Calculated properties

## MnRh₂Te₄ (C2/m, no. 12)
r2SCAN+rVV10 results
maximum local moment m_max: 3.87 μB
Js: 0.00 T
absolute spin polarisation at the Fermi level: 0.00 %
min(E_non-FM) − EFM: -4 meV per magnetic atom

## SrGe₄O₉ (P321, no. 150), N interstitial defect
r2SCAN meta-GGA results
remark: with one O atom pushed out of its site
change in cell volume induced by one extra nitrogen atom: 9.4 Å^3

## InZr₄N₃ (P6₃/mmc, no. 194), O interstitial defect
DFT (PBEsol) results
single-atom oxygen binding energy in the host: 2.81 eV
change in cell volume induced by one extra oxygen atom: 9.6 Å^3
difference in total cell magnetic moment (with minus without one interstitial O atom): 0.00 μB

## TiV3Al2C2 (P3m1)
r2SCAN meta-GGA results
calculated density: 4.72 g/cm^3
ΔE vs. competing phases: 5 meV/atom
atomization energy per atom: 5.77 eV atom⁻¹
total DOS at the Fermi energy: 0.52 per eV per atom